Computed values

Ca-doped InAs (F-43m, 6.25% of In sites substituted, 1.1×10²¹ cm⁻³), neutral dopants in a periodic supercell, lattice constants fixed at the undoped r2SCAN+rVV10 values, without SOC by r2SCAN (remark: not checked against measurements) → band velocity relative to the undoped band's (corrected for the array's band folding, at the Fermi surface) 0.75, spectral weight kept by the unfolded band (at the Fermi surface) 81 %, share of the band on Ca (at the Fermi surface) 3.7 %, share of the band on the replaced atom before doping (at the Fermi surface) 1.7 %
α-cristobalite SiO2(101) with 4.9 single silanols per nm², band of the O-H stretch of weakly hydrogen-bonded OH bonded to Si (2 modes per cell) at the reacting site before the step O-SiMe3* + [AlMe2(OiPr)]2 → O-Al2Me3(OiPr)2* + SiMe4 (earlier: SiMe3(NMe2) binds at O-H and loses NMe2 as HNMe2), 1.6 nm² cell by PBEsol (remark: not checked against measurements; rough, from few k-points) → infrared intensity (per cell, summed over both in-plane directions) 990 km/mol
gaseous RhS2, name: rhodium disulfide by binary-encounter-Bethe (BEB) theory on G0W0 levels//ωB97X-D3(BJ) (remark: not checked against measurements; a ground state's spin is unsure; a species has a lower, rearranged form) → total electron-impact ionization cross section at 70 eV 14.0 Å², total electron-impact ionization cross section at 100 eV 13.3 Å², total electron-impact ionization cross section at 200 eV 10.4 Å², total electron-impact ionization cross section at 500 eV 6.02 Å², total electron-impact ionization cross section at 1000 eV 3.63 Å²
CH<sub>3</sub>CHCH(ads) → CH<sub>3</sub>CCH(ads) + H(ads) on NiSi(010) (Ni/Si termination, b < a < c) by harmonic transition-state theory on RPBE//rev-vdW-DF2 → log10 of the forward rate constant in s⁻¹ (200 °C) 6.7, log10 of the forward rate constant in s⁻¹ (300 °C) 7.8, log10 of the forward rate constant in s⁻¹ (400 °C) 8.6, log10 of the backward rate constant in s⁻¹ (300 °C, per site at unit coverages) 5.8
P21/c Hf<sub>0.5</sub>Zr<sub>0.5</sub>O<sub>2</sub> with 6.25% of the cations replaced by Al and 6.25% by Ta, in-plane lattice fixed to the polar phase's (001) plane at -2% biaxial strain, most stable orientation of this phase, one Hf<sub>14</sub>Zr<sub>14</sub>Al<sub>2</sub>Ta<sub>2</sub>O<sub>64</sub> special quasirandom structure by PBEsol (remark: not checked against measurements) → energy relative to the polar Pca21 film -49.1 meV per formula unit
beta-gallium(III) oxide, N substituting for O adjacent to Li substituting for Ga, charge +1, at a 3-fold site of O and a 4-fold site of Ga, C1 symmetry, local vibrational mode: the only one, mainly a stretch of O-N by PBEsol at r2SCAN's lattice (remark: its lab check passed, but had no case like this) → harmonic wavenumber 1342 cm-1
elementary step AlH(CH<sub>3</sub>)<sub>2</sub>I* → AlH(CH<sub>3</sub>)I* + CH<sub>3</sub>* over Al/Cu-terminated η2-CuAl(001) with lattice axes ordered b < c < a by harmonic transition-state theory on optB88-vdW//rev-vdW-DF2 (remark: the same calculation in rev-vdW-DF2 missed its lab check on barriers; the saddle is mainly another motion than the bond's breaking) → log10 of the forward rate constant in s⁻¹ (200 °C) 3.1, log10 of the forward rate constant in s⁻¹ (300 °C) 4.6, log10 of the forward rate constant in s⁻¹ (400 °C) 5.6, log10 of the backward rate constant in s⁻¹ (300 °C, per site at unit coverages) 1.2
C-type yttria, Cu substituting for Y, 6-fold O-coordinated Y site, mean distance 2.28 Å, total magnetic moment 2 μB for q = 0 and 1 μB for q = -1, metastable configuration for q = 0 by HISS (remark: the host also self-traps holes; such values missed their lab check) → vertical emission energy if radiative (hole capture at charge -1) 0.46 eV, vertical photoionization energy (hole release from charge 0) 3.14 eV
Cr_ad on free-standing ML InSe by r2SCAN+rVV10 → most stable charge with Fermi level in mid gap 1 e
wurtzite gallium nitride, S substituting for N adjacent to Ca substituting for Ga, charge +1, spin 1/2, about Cs symmetry, nucleus: Ga with 4 N at 1.90 to 2.02 Å, 2.02 Å from the atom with the most spin by HSE06 → quadrupole coupling eQVzz/h of ⁶⁹Ga 33.4 MHz, field-gradient asymmetry η 0.66, net spin on the atom (in its Voronoi cell) -0.005 electrons, net s spin on the atom (in its PAW sphere) -0.004 electrons, net p spin on the atom (in its PAW sphere) -0.010 electrons, net d spin on the atom (in its PAW sphere) 0.007 electrons
1L AlS (GaSe type) on polar 1L Ga<sub>2</sub>S<sub>3</sub> (α-In<sub>2</sub>Se<sub>3</sub> type), 1×1 over 1×1 cells, polar monolayer strained to match, polarization oriented toward GaSe-type AlS on the side with the fourfold-coordinated metal by optB86b-vdW (remark: not checked against measurements) → conduction band offset (GaSe-type AlS's edge minus the polar layer's) -0.648 eV, conduction band edge of GaSe-type AlS relative to the vacuum below the polar layer -5.750 eV
amorphous Ga-Zn oxide (Ga:Zn = 1:2), Zn atom (bonded to 4 O at 1.88 to 1.97 Å), defect-free, quenched sample 6 by LAK on r2SCAN geometries (remark: such values missed their lab check; a learned potential made the glass) → quadrupole coupling C_Q of ⁶⁷Zn 16.2 MHz
diamond cubic Si in Fd-3m, Ga on Si's site next to Te on Si's site, net spin 0 μB at charge +1 and 1 μB at charge 0 by DD-r2SCAN (remark: depends on the cell's size; such values missed their lab check) → emission width at 0 K (electron capture at charge +1) 0.05 eV, emission width at 0 K (hole capture at charge 0) 0.06 eV
HfO<sub>2</sub>(-111) (monoclinic, hydroxylated, 2.3 terminal OH + 2.3 bridging OH + 2.3 H<sub>2</sub>O per nm²), O atom (bonded to H and C; accepting an H bond from O, donating 2 H bonds to O) of intact adsorbed acetylacetone (enol), θ = 0.76 nm⁻² by r2SCAN on r2SCAN+rVV10 geometries (remark: at best metastable, as a reacted form is lower) → Bader charge of O (ground state) -1.23 e, Bader charge of O (with the core hole, counting its charge) -0.79 e, adsorbate's gain of Bader electrons with the core hole (which overstates the charge transfer) 0.14
gallium in place of an nickel atom in amorphous Ni<sub>50</sub>Ta<sub>50</sub>, averaged over the different sites by PBEsol on r2SCAN geometries (remark: not checked against measurements; a learned potential made the glass; only 2 sites gave a value; sites were chosen for an easy hop of the host's atom) → binding energy to a neighbouring Ni vacancy (positive if they attract) 0.00 eV, barrier to hop into a neighbouring Ni vacancy 1.48 eV
aqueous-phase oxidation of the Si-Si bond of SiH<sub>3</sub>-SiH<sub>3</sub> (Si cluster model) by H<sub>2</sub>O<sub>2</sub>, 1 extra explicit H2O, 1 M etchant, one-step oxidation by ωB97M-V/C-PCM//B3LYP-D4 (remark: this method missed its lab check; the change with temperature is unreliable) → log10 of the Eyring rate per bond in s⁻¹ (80 °C, 1 mol/L of etchant) -9.7